formula & space group & theory & remark & ΔE_f [eV/atom] \\
\hline
orthorhombic Sr12Ag2InGa & Cmmm & r2SCAN & - & -0.19 \\
Mg6Rh2Pt & P-3m1 & LDA & doubtful: it includes the strain energy of another functional's geometry & -0.44 \\